Calculated properties

r²SCAN gives La3MgPd12 (P4/mmm, no. 123) a CIELAB lightness of 75, a CIE a* of -3, a CIELAB b* of -2 and a C* of 3.

r²SCAN predicts that ScNb2C3 (Pnma, no. 62) has a free-carrier plasma frequency of 4.04 eV, a vF,rms of 5.60 ×10⁵ m/s, a ρλ of 17.6 ×10⁻¹⁶ Ω m², a ħω_p,min of 3.45 eV, an ωp,max of 4.56 eV and a ρλ product along the best axis of 13.9 ×10⁻¹⁶ Ω m².

r2SCAN+U predicts that Cs2MgVF6 (Fm-3m, no. 225) has a 300 K effective density of valence-band states NV of 3.6e+21 per cm³ and a separation of the two highest valence bands in the VBM spin channel of 0.00 eV.

r²SCAN gives Sr2RhPt3Ga4 (P-4m2, no. 115) a mean atoms-in-molecules (AIM) basin volume for Sr of 17.6 Å3, a mean atoms-in-molecules (AIM) basin volume for Rh of 21.0 Å3, a mean atoms-in-molecules (AIM) basin volume for Pt of 26.2 Å3 and a mean atoms-in-molecules (AIM) basin volume for Ga of 14.9 Å3.

r2SCAN+rVV10 gives RbBi2 (Fd-3m) a per-atom electron population of the occupied Rb(4p) states of 6.0, an occupied Rb 4p band center relative to the Fermi level of -12.32 eV, a per-atom electron population of the occupied Bi(6s) states of 1.9, an occupied Bi 6s band center relative to the Fermi level of -10.66 eV, a per-atom electron population of the occupied Bi(6p) states of 3.4 and an occupied Bi 6p band center relative to the Fermi level of -2.32 eV.

r²SCAN gives WNi4Pd (F-43m) an unscreened Drude plasma frequency ħω_p of 3.27 eV, a lowest plasmon energy of 9.41 eV, a plasmonic quality factor −ε1/ε2 at 633 nm of 0.01, an αs (opaque sample) of 33 %, a T_lum (film thickness 10 nm) of 11 % and an average interband ε₂ between 800 and 2500 nm of 73.

r2SCAN+SOC predicts that WCrAl (Pnma, no. 62) has a magnetocrystalline anisotropy K of 1.53 MJ/m³ and a magnetic anisotropy energy (MAE) of 0.41 meV per magnetic atom.

r²SCAN gives the 119Sn Mössbauer spectrum of Ti7Sn3O20 (Cmmm) a mean isomer shift δ with respect to CaSnO3 or SnO2 of 0.06 mm/s.

r²SCAN gives Ti3CuO (Cmcm, no. 63) a stiffness matrix element C11 of 304 GPa, a stiffness matrix element C12 of 128 GPa, a stiffness matrix element C13 of 98.3 GPa, a stiffness matrix element C22 of 261 GPa, a stiffness matrix element C23 of 107 GPa and a stiffness matrix element C33 of 322 GPa.

r²SCAN predicts that MgMnCrS4 (C2/c, no. 15) has a ratio of bulk modulus to shear modulus of 2.77, a vl of 6.04 km s⁻¹, a shear sound velocity of 2.98 km s⁻¹, a Debye-averaged speed of sound of 3.35 km s⁻¹, a Debye characteristic temperature of 373 K and a lower limit of lattice thermal conductivity of 0.94 W/m-K.

r2SCAN+rVV10 predicts that C12H18N2O2 (P21/c) has a per-atom electron population of the occupied N(2p) states of 3.4 and an occupied N 2p band center relative to the valence band maximum of -4.96 eV.

r²SCAN gives HgP2 (Pna21, no. 33) a per-atom electron population of the occupied Hg(5d) states of 9.9, an occupied Hg 5d band center relative to the valence band maximum of -7.10 eV, a per-atom electron population of the occupied P(3p) states of 3.7 and an occupied P 3p band center relative to the valence band maximum of -3.79 eV.

r²SCAN predicts that β-LiUO2(AsO4) (P-1) has a stiffness matrix element C24 of -11.3 GPa, a stiffness matrix element C25 of -0.1 GPa, a stiffness matrix element C26 of -5.0 GPa, a stiffness matrix element C34 of -6.8 GPa, a stiffness matrix element C35 of -12.5 GPa and a stiffness matrix element C36 of -11.0 GPa.

r2SCAN+rVV10 gives Rb2SrYbAs2 (P-4m2, no. 115) a closest Sr–As contact distance of 3.02 Å, a closest Yb–As contact distance of 3.02 Å and a closest Rb–As contact distance of 3.45 Å.

r²SCAN gives La2Rh4Ga3 (Cmce, no. 64) an average interband ε₂ between 800 and 2500 nm of 37.

r²SCAN gives Mn5As (Cmmm, no. 65) a free-carrier plasma frequency of 3.36 eV, a vF,rms of 3.36 ×10⁵ m/s, a ρλ of 15.5 ×10⁻¹⁶ Ω m², a ħω_p,min of 2.26 eV, an ωp,max of 3.83 eV and a ρλ product along the best axis of 12.3 ×10⁻¹⁶ Ω m².